First-principles data

## SiI(a) → I(a) + Si(a) on the CoSi2(111) surface terminated by Si
rev-vdW-DF2 results
remark: this method missed its lab check
activation barrier from the adsorbed reactant: 0.43 eV